Calculated properties

r²SCAN run on W8C7 (P-6m2) finished: magnetic moment = 0.0 μB/atom
r2SCANh run on Bi8Ga14TiRuO36 (P1) finished: magnetic moment = 0.0 μB/atom
r²SCAN run on Re5B2P (I4/mcm) finished: magnetic moment = 0.0 μB/atom
r²SCAN run on Zn5Ga16Sn3Sb24 (P2) finished: magnetic moment = 0.0 μB/atom
PBEsol run on MgSc2Zr2N5 (I4/mmm) finished: magnetic moment = 0.0 μB/atom
r2SCAN+rVV10 run on Ta3AsSe (I4mm) finished: magnetic moment = 0.0 μB/atom
r²SCAN run on MgO (R-3m) finished: magnetic moment = 0.0 μB/atom
r²SCAN run on La2Mg16Al (R3m) finished: magnetic moment = 0.0 μB/atom
r²SCAN run on Ba6Zn2MnHfMo2O18 (I4/mmm) finished: magnetic moment = 0.0 μB/atom
r2SCAN+rVV10 run on ZnInO(PO4) (P2_12_12_1) finished: magnetic moment = 0.0 μB/atom
r2SCAN+rVV10 run on CdBe3S4 (P2_1) finished: magnetic moment = 0.0 μB/atom
r²SCAN run on CaLaAl (P6_3/mmc) finished: magnetic moment = 0.0 μB/atom
r²SCAN run on W10Ge10Si9 (Amm2) finished: magnetic moment = 0.0 μB/atom
r²SCAN run on NiAg6Au17 (P-62m) (remark: the magnetic order is undecided) finished: magnetic moment = 0.0 μB/atom
r²SCAN run on SnAs2O5 (Pbcn) finished: magnetic moment = 0.0 μB/atom
r2SCAN+rVV10 run on Zn3GaS4Cl (Cmc2_1) finished: magnetic moment = 0.0 μB/atom